Simulation summary

[r2SCAN+rVV10] ruthenium diboride, (100)-oriented film, ~10 Å thick, outermost Ru replaced by Ir: DOS within ~0.2 eV of EF = 0.241 states/eV per atom
[PBEsol+SOC] MnWTa2 (P4/mmm), (110)-oriented surface, 4.4-Å-thick slab: DOS within ~0.2 eV of EF = 1.320 states/eV per atom, maximum site-projected spin moment = 1.440 μ_B, maximum absolute site-resolved orbital moment m_orb = 0.028 μ_B
[DFT-HSE06] NiPd2 (C2/m), (100)-oriented surface, 9.8-Å-thick slab: DOS within ~0.2 eV of EF = 0.313 states/eV per atom, spin polarization P close to the Fermi level = -31.74 %, maximum site-projected spin moment = 1.494 μ_B
[DFT (LDA)] Mn2SSe2 (R-3m), atomically thin sheet, 2 layers thick: DOS within ~0.2 eV of EF = 0.831 states/eV per atom, spin polarization P close to the Fermi level = 12.08 %, maximum site-projected spin moment = 3.007 μ_B, orbital magnetic moment μL of the most magnetic species = 0.021 μ_B
[optB88-vdW] ditungsten carbide, (11-20)-oriented film, ~10 Å thick, outermost W replaced by Mo: DOS within ~0.2 eV of EF = 0.637 states/eV per atom
[DFT-r2SCAN] Hf2Au3, (110) film, about 7 Å thick, with Hg for the outermost Au: DOS within ~0.2 eV of EF = 1.086 states/eV per atom
[DFT-PBEsol] Ta2Ge (I4/mcm), (101) surface, 8.0 Å film: DOS within ~0.2 eV of EF = 0.762 states/eV per atom
[r2SCAN+rVV10+SOC] HfNb2Mo8 (C2/m), (110) surface, 9.3 Å film: DOS within ~0.2 eV of EF = 0.901 states/eV per atom
[DFT-PBEsol] Fe5Si (P-3m1), (10-10)-oriented surface, 10.2-Å-thick slab: DOS within ~0.2 eV of EF = 0.892 states/eV per atom, spin polarization P close to the Fermi level = -22.47 %, maximum site-projected spin moment = 2.603 μ_B
[vdW-DF3-opt2] TaPt3TeSe7 (Pm), atomically thin sheet, 2 layers thick: DOS within ~0.2 eV of EF = 0.397 states/eV per atom
[DFT (LDA)] In3Yb, (111)-oriented film, ~8 Å thick, outermost In replaced by Pb (remark: doubtful): DOS within ~0.2 eV of EF = 0.762 states/eV per atom
[DFT-PBEsol] ZnMo2Ti3 (P4/mmm), (101)-oriented surface, 12.0-Å-thick slab (remark: doubtful: the average over energy may be far from the value at the Fermi level itself, and can even change the other way): DOS within ~0.2 eV of EF = 1.089 states/eV per atom
[DFT (LDA)] Ga2Ir (P-62m), (10-10)-oriented surface, 6.1-Å-thick slab (remark: doubtful): DOS within ~0.2 eV of EF = 0.594 states/eV per atom
[DFT-HSE06] Al4Ni3Ru2Ti, (110)-oriented film, ~8 Å thick, outermost Al replaced by Pt: DOS within ~0.2 eV of EF = 0.488 states/eV per atom
[TASK] CoMnNbHf (F-43m), (110)-oriented surface, 6.5-Å-thick slab: DOS within ~0.2 eV of EF = 0.737 states/eV per atom, spin polarization P close to the Fermi level = -37.95 %, maximum site-projected spin moment = 3.829 μ_B
[HISS] Ni4Co4Fe (I4/mmm), (001)-oriented surface, 6.9-Å-thick slab: DOS within ~0.2 eV of EF = 0.124 states/eV per atom, spin polarization P close to the Fermi level = 77.74 %, maximum site-projected spin moment = 3.366 μ_B
[MGGAC] AuMgBa2, (110)-oriented film, film thickness ~8 Å, plane indexed on the ordered lattice, Ag replacing the outermost Au atoms: DOS within ~0.2 eV of EF = 1.077 states/eV per atom
[DFT-r2SCAN] Rh6Ca2B (Fm-3m), (111)-oriented surface, 9.3-Å-thick slab: DOS within ~0.2 eV of EF = 0.670 states/eV per atom
[HSE03] Co2AsTe2 (P63/mmc): DOS within ~0.2 eV of EF = 0.248 states/eV per atom
[DFT (LDA)] NiSi, (001) film, about 8 Å thick: DOS within ~0.2 eV of EF = 0.450 states/eV per atom
[r2SCAN+rVV10] Pd4InSb3 (Imm2), (100)-oriented surface, 8.1-Å-thick slab: DOS within ~0.2 eV of EF = 0.555 states/eV per atom
[DFT-HSE06] cobalt (Fm-3m), (111)-oriented surface, 4.0-Å-thick slab: DOS within ~0.2 eV of EF = 0.174 states/eV per atom, spin polarization P close to the Fermi level = 47.35 %, maximum site-projected spin moment = 2.123 μ_B
[r2SCAN+D3(BJ)] AlZn7 (I4/mmm): DOS within ~0.2 eV of EF = 0.273 states/eV per atom
[DFT-r2SCAN] Sc4S (R-3m), (10-11)-oriented surface, 11.7-Å-thick slab: DOS within ~0.2 eV of EF = 1.069 states/eV per atom
[TASK] Ga2Pd2Ba3 (Immm): DOS within ~0.2 eV of EF = 0.542 states/eV per atom
[DFT-PBEsol] Sn6V6La (P6/mmm), (10-11)-oriented surface, 8.4-Å-thick slab: DOS within ~0.2 eV of EF = 0.759 states/eV per atom
[DFT (LDA)] RuSnSe, (010) film, about 9 Å thick (on the ordered crystal's own axes), with S for the outermost Se: DOS within ~0.2 eV of EF = 0.604 states/eV per atom
[DFT-PBEsol] SrTaIr (P4/nmm), (100) surface, 9.0 Å film: DOS within ~0.2 eV of EF = 1.192 states/eV per atom
[DFT-r2SCAN] Pd8NbTi2 (C2/m), (100)-oriented surface, 13.2-Å-thick slab: DOS within ~0.2 eV of EF = 0.663 states/eV per atom
[DFT-r2SCAN] Al3Sc5 (P4/mmm), (110)-oriented surface, 6.6-Å-thick slab: DOS within ~0.2 eV of EF = 1.141 states/eV per atom
[DFT-HSE06] MgNi6Ga8 (R-3), (0001) surface, 9.6 Å film: DOS within ~0.2 eV of EF = 0.242 states/eV per atom
[DFT-PBEsol] Sn2Sc2Mg (P4/mbm), (100)-oriented surface, 7.4-Å-thick slab: DOS within ~0.2 eV of EF = 0.722 states/eV per atom